Within GFN1-xTB (tight binding), SnGe3 in P-4m2, tetragonal is found to have a volume per atom of 26.1 Å³/atom.
TaTiMoP3 in R3, rhombohedral was studied in HSE06, where its calculated VBM–CBM gap equals 0.00 eV.
Ca2SbPtN2 in Pmmm, orthorhombic was studied in r2SCAN, where its density equals 6.445 g cm⁻³, its mean NN distance equals 2.185 Å, its unit-cell parameter a equals 3.732 Å, its cell parameter along the b axis equals 4.326 Å, its cell length c equals 6.784 Å and its mean bond length between the Sb site and its 2 nearest neighbours equals 2.163 Å.
K2NaTa3O9 in P-3m1, trigonal was studied in MN15-L, where its electron band mass equals 0.42 mₑ.